Calculated properties

amorphous oxide with a metal composition of In:Ga:Zn = 2:3:1, O atom (bonded to 1 In and 2 Ga at 1.82 to 2.18 Å), pristine, quenched model 6 | HSE06 on r2SCAN geometries (remark: such values missed their lab check; a learned potential made the glass) | ¹⁷O quadrupolar coupling constant C_Q 3.91 MHz
InGaZnO₄ (amorphous), O atom (bonded to 1 In, 1 Ga and 1 Zn; 3.04 Å from the defect) at an O vacancy with one H 4.2 Å away (charge -1; as H on metal; the missing O was bonded to 2 In, 1 Ga and 1 Zn; the metals nearest to the vacant site are In at 1.6 Å, In at 2.0 Å, Zn at 2.2 Å, Ga at 3.3 Å and Ga at 3.4 Å) | HSE06 on r2SCAN geometries (remark: such values missed their lab check; a learned potential made the glass; metals trap two of the electrons, and in HSE06 such forms are almost never as stable as charge +1) | ¹⁷O quadrupolar coupling constant C_Q 4.31 MHz
amorphous oxide with a metal composition of In:Ga:Zn = 3:1:2, O atom (bonded to 1 In, 1 Ga and 2 Zn; to 2 In, 1 Ga and 1 Zn without the defect; 3.15 Å from the defect) at interstitial H (charge -1; as a hydroxyl; nearest metals Zn at 2.4 Å, Zn at 2.5 Å, Ga at 2.9 Å, Ga at 3.2 Å and In at 3.3 Å) | LAK on r2SCAN geometries (remark: such values missed their lab check; a learned potential made the glass; it may ionize in a larger cell; metals trap two of the electrons, and in HSE06 such forms are almost never as stable as charge +1; includes a lasting rearrangement of the glass) | ¹⁷O quadrupolar coupling constant C_Q -3.08 MHz
amorphous oxide with a metal composition of In:Ga:Zn = 3:2:1, O atom (bonded to 3 In at 2.01 to 2.11 Å), pristine, quenched model 4 | HSE06 on r2SCAN geometries (remark: such values missed their lab check; a learned potential made the glass) | ¹⁷O quadrupolar coupling constant C_Q 4.69 MHz